Computed values

At the PBEsol level, Pd5Pt (space group Pmmm, no. 47) shows a density of states within about 0.2 eV of the Fermi level of 2.098 states/eV per atom.